Simulation summary

[optB88-vdW//rev-vdW-DF2] reaction CH₃C(C)C(C)CH₃* + O* → CH₃C(C)C(C)CH₂* + OH* on the Ru(10-11) surface (remark: the same calculation in rev-vdW-DF2 missed its lab check): activation barrier from the separately adsorbed reactants = 1.12 eV
[optB88-vdW//rev-vdW-DF2] reaction Mo((CH3)3CN)* + O* → Mo(CH3C(CH2)(CH3)N)* + OH* on Mo(321) (remark: the same calculation in rev-vdW-DF2 missed its lab check): activation barrier from the separately adsorbed reactants = 1.79 eV
[rev-vdW-DF2] reaction Rh(cod)* + O* → Rh(cyclo[CH2CH2CHCHCH2CHCHCH])* + OH* on Rh(111), cod: 1,5-cyclooctadiene (remark: this method missed its lab check): activation barrier from the separately adsorbed reactants = 1.29 eV
[r2SCAN+rVV10//rev-vdW-DF2] reaction Ir(MeCp)(cod)* + O* → Ir(cod)* + cyclo[C(CH3)(O)CHCHCHCH]* on Ir(111), cod: 1,5-cyclooctadiene (remark: the same calculation in rev-vdW-DF2 missed its lab check; the path may rise further; only an estimate, as no saddle converged): activation barrier from the separately adsorbed reactants = 0.44 eV